DFT results

[hybrid DFT (HSE06)] Ti4Hf3C3N4 in I4mm, O substitutional on N (ON) (site 2 of 4), 12.5% O doping: density of states within about 0.4 eV of the Fermi level = 0.249 states/eV per atom
[optB88-vdW] TiPd2 in I4/mmm: density of states within about 0.4 eV of the Fermi level = 0.650 states/eV per atom
[HSEsol] Ni9Ge2As in P4/mmm, In substitutional on Ge (InGe), substitution level 1/8 (remark: doubtful: the average over energy may be far from the value at the Fermi level itself, and can even change the other way): density of states within about 0.4 eV of the Fermi level = 0.301 states/eV per atom
[N12] BaCu2InS4 in I-42m: density of states within about 0.4 eV of the Fermi level = 0.344 states/eV per atom
[DFT (PBEsol)] HfMoN in P3m1: density of states within about 0.4 eV of the Fermi level = 0.343 states/eV per atom
[vdW-DF2] Ca3Pt4Zn7 in P-1, Cd substitutional on Zn (CdZn) (next to 3 Pt and 5 Zn), substitution level 1/14: density of states within about 0.4 eV of the Fermi level = 0.377 states/eV per atom
[DFT (PBEsol)] Nb4Cr2RuPd in Pm: density of states within about 0.4 eV of the Fermi level = 0.979 states/eV per atom, spin polarisation near the Fermi level = 4.70 %, largest spin moment on one atom = 1.176 μB, energy of mixing from Cr6RuPd and Nb6RuPd in the Pm-3 structure = 48.47 meV/atom
[optB86b-vdW] Ti3Ni3Ge2Si in P-62m, neutral antisite Si on the Ge sublattice (SiGe), calculated in a cell of 27 atoms: density of states within about 0.4 eV of the Fermi level = 0.728 states/eV per atom
[DFT (LDA)] 1T-PtSe2 in P-3m1: density of states within about 0.4 eV of the Fermi level = 0.274 states/eV per atom
[hybrid DFT (HSE06)] MnAl12 in Im-3, Ti substituting for Al, 1 in 24: density of states within about 0.4 eV of the Fermi level = 0.298 states/eV per atom
[DFT (r2SCAN)] CaRh2O6 in P-31m, neutral Rh self-interstitial (Rh(i)), calculated in a cell of 27 atoms: density of states within about 0.4 eV of the Fermi level = 0.372 states/eV per atom, spin polarisation near the Fermi level = -48.95 %, net spin moment of the cell = 8.998 μB, largest spin moment on one atom = 0.850 μB
[DFT (PBEsol)] Sc2NiIn8 in P4/mmm: density of states within about 0.4 eV of the Fermi level = 0.402 states/eV per atom
[vdW-DF3-opt1] purple plague (AuAl2), Cu substitutional on Al (CuAl), substitution level 1/32 (remark: doubtful): density of states within about 0.4 eV of the Fermi level = 0.348 states/eV per atom
[HSE12] Mn5Si3-type Y5Si3, Bi substitutional on Si (BiSi), substitution level 1/12: density of states within about 0.4 eV of the Fermi level = 0.396 states/eV per atom
[DFT (PBEsol)] V2W3N5 in Cm, Sb substitutional on W (Sb(W)) (site 2 of 3), substitution level 1/9 (remark: doubtful: the cell isn't fully relaxed): density of states within about 0.4 eV of the Fermi level = 0.267 states/eV per atom
[DFT (PBEsol)] TaN in P-62m: density of states within about 0.4 eV of the Fermi level = 0.116 states/eV per atom
[OFR2] Sr2TaNbO6 in P4/mmm, neutral O monovacancy (VO) (next to 1 Nb and 1 Ta), calculated in a cell of 30 atoms: density of states within about 0.4 eV of the Fermi level = 0.252 states/eV per atom
[DFT (PBEsol)] AuAg12Sn3 in Amm2, neutral antisite Sn on the Ag sublattice (SnAg) (site 6 of 7), calculated in a cell of 32 atoms: density of states within about 0.4 eV of the Fermi level = 0.277 states/eV per atom
[DFT (r2SCAN)] TaWS2Se2, Br substituting for Se (next to 1 Ta and 2 W) in a sheet, 1 in 12: density of states within about 0.4 eV of the Fermi level = 0.376 states/eV per atom
[DFT (r2SCAN)] MgCoZn11 in P-1, neutral Zn monovacancy (VZn) (next to 2 Co and 8 Zn), calculated in a cell of 26 atoms: density of states within about 0.4 eV of the Fermi level = 0.329 states/eV per atom
[DFT (r2SCAN)] Au in Fm-3m, Y at a substitutional site (YAu), substitution level 1/27: density of states within about 0.4 eV of the Fermi level = 0.314 states/eV per atom
[DFT (PBEsol)] Fe5CoRh2 in I4/mmm: density of states within about 0.4 eV of the Fermi level = 0.806 states/eV per atom, spin polarisation near the Fermi level = -50.48 %, largest spin moment on one atom = 2.893 μB, magnetocrystalline anisotropy (positive for an easy axis) = 0.034 meV/atom, magnetocrystalline anisotropy per volume (positive for an easy axis) = 0.446 MJ/m³, orbital moment of the most magnetic element = 0.061 μB
[DFT (r2SCAN)] Ta7GeCo4 in Imma, distant dopant pair (remark: doubtful: the average over energy may be far from the value at the Fermi level itself, and can even change the other way): density of states within about 0.4 eV of the Fermi level = 0.852 states/eV per atom
[HISS] ZrCo2Zn in P4/mmm, Cd substitutional on Zn (CdZn), substitution level 1/8: density of states within about 0.4 eV of the Fermi level = 0.168 states/eV per atom
[DFT (PBEsol)] Cr2GaSe4 in Fd-3m, neutral antisite Se on the Ga sublattice (SeGa), calculated in a cell of 28 atoms: density of states within about 0.4 eV of the Fermi level = 0.353 states/eV per atom, spin polarisation near the Fermi level = 12.92 %, net spin moment of the cell = 23.65 μB, largest spin moment on one atom = 2.921 μB
[DFT (PBEsol)] Ta2Co in I4/mcm, Hf substituting for Ta, 1 in 16: density of states within about 0.4 eV of the Fermi level = 0.931 states/eV per atom
[BEEF-vdW] VNiGa in I4mm: density of states within about 0.4 eV of the Fermi level = 0.763 states/eV per atom
[rev-vdW-DF2] Ta5V2C7 in R-3m, P substitutional on C (P(C)) (site 4 of 4), 14.3% P doping: density of states within about 0.4 eV of the Fermi level = 0.447 states/eV per atom
[mBEEF] Zr2RhPt3Si4 in P-4m2, W substitutional on Zr (WZr), substitution level 1/8: density of states within about 0.4 eV of the Fermi level = 0.308 states/eV per atom
[rVV10] SnZrNb2S8 in P3m1, neutral antisite S on the Sn sublattice (SSn), calculated in a cell of 48 atoms: density of states within about 0.4 eV of the Fermi level = 0.379 states/eV per atom
[vdW-DF-cx] C38-type MnAlGe, Pb substitutional on Ge (PbGe), substitution level 1/8: density of states within about 0.4 eV of the Fermi level = 0.518 states/eV per atom, spin polarisation near the Fermi level = -11.72 %, net spin moment of the cell = 16.8 μB, largest spin moment on one atom = 2.179 μB
[DFT (PBEsol)] Rb2NbCl6 in Fm-3m: density of states within about 0.4 eV of the Fermi level = 0.769 states/eV per atom